Simulation summary

one Cu ad-atom on Cu(100), θ_N = 1/4
functional: transition-state theory on r²SCAN+rVV10
remark: not checked against measurements; the added element's arrangement is assumed
hopping rate per path in the easiest direction at 25 °C: 0.31 s⁻¹
hopping rate per path in the easiest direction at 100 °C: 140 s⁻¹
hopping rate per path in the easiest direction at 250 °C: 140000 s⁻¹
hopping rate per path in the easiest direction at 400 °C: 6.5e+06 s⁻¹

lone Mo adatom on 1.5% biaxially compressed Ru(0001)
functional: transition-state theory on r²SCAN+rVV10
remark: not checked against measurements
hopping rate per path in the easiest direction at 25 °C: 320 s⁻¹
hopping rate per path in the easiest direction at 100 °C: 32000 s⁻¹
hopping rate per path in the easiest direction at 250 °C: 6.2e+06 s⁻¹
hopping rate per path in the easiest direction at 400 °C: 1.1e+08 s⁻¹

single Co adatom on fcc Co(100)
functional: transition-state theory on RPBE
remark: the same calculation in r2SCAN+rVV10 missed its lab check on barriers
hopping rate per path in the easiest direction at 25 °C: 10 s⁻¹
hopping rate per path in the easiest direction at 100 °C: 2200 s⁻¹
hopping rate per path in the easiest direction at 250 °C: 950000 s⁻¹
hopping rate per path in the easiest direction at 400 °C: 2.7e+07 s⁻¹

single Ru_ad on Ru-substituted Mo(110) (top-layer Ru atomic fraction 0.25)
functional: transition-state theory on r²SCAN+rVV10
remark: not checked against measurements; the added element's arrangement is assumed
hopping rate per path in the easiest direction at 25 °C: 0.0023 s⁻¹
hopping rate per path in the easiest direction at 100 °C: 2.3 s⁻¹
hopping rate per path in the easiest direction at 250 °C: 5900 s⁻¹
hopping rate per path in the easiest direction at 400 °C: 460000 s⁻¹